ScNiC2 [#38] / r²SCAN / mass per unit volume 5.01 g/cm3 / decomposition energy (negative if stable) -11 meV atom⁻¹ / atomisation energy per atom 6.36 eV per atom / total density of states (TDOS) at EF 0.29 per eV per atom
MgCoSb2 [P3] / r²SCAN+rVV10 / mass per unit volume 5.85 g/cm3 / decomposition energy (negative if stable) 133 meV atom⁻¹ / atomisation energy per atom 3.24 eV per atom / total density of states (TDOS) at EF 0.31 per eV per atom
LiAl(SO3)2·10H2O [#1] / r²SCAN+rVV10 / mass per unit volume 2.01 g/cm3 / atomisation energy per atom 3.88 eV per atom
Li3Mg6Sb3N2 [#164] / r²SCAN+rVV10 / mass per unit volume 3.68 g/cm3 / decomposition energy (negative if stable) 261 meV atom⁻¹ / atomisation energy per atom 2.93 eV per atom / total density of states (TDOS) at EF 0.30 per eV per atom
ordered AlSb0.8P0.2 [#82] / r²SCAN+rVV10 / mass per unit volume 3.99 g/cm3 / decomposition energy (negative if stable) 21 meV atom⁻¹ / atomisation energy per atom 3.66 eV per atom
GaAlBN3 [#4] / r²SCAN / mass per unit volume 4.17 g/cm3 / decomposition energy (negative if stable) 111 meV atom⁻¹ / atomisation energy per atom 5.61 eV per atom
BaZrWN4 [#11] / r²SCAN / mass per unit volume 6.37 g/cm3 / decomposition energy (negative if stable) -31 meV atom⁻¹ / atomisation energy per atom 6.20 eV per atom
ScFeCo [#74] / r²SCAN / mass per unit volume 6.20 g/cm3 / decomposition energy (negative if stable) -4 meV atom⁻¹ / atomisation energy per atom 4.75 eV per atom / total density of states (TDOS) at EF 0.50 per eV per atom